Calculated properties

TiMnFe2Ir2Al2 [C2] / r²SCAN / second-order elastic constant C$_{11}$: 231 GPa / second-order elastic constant C$_{12}$: 155 GPa / second-order elastic constant C$_{13}$: 108 GPa / second-order elastic constant C$_{22}$: 172 GPa / second-order elastic constant C$_{23}$: 148 GPa / second-order elastic constant C$_{33}$: 279 GPa
triclinic PdC$_{10}$N$_2$H$_{10}$Cl$_6$ [P$\bar{1}$] / r2SCAN+rVV10 / ΔH$_f$: -0.26 eV atom⁻¹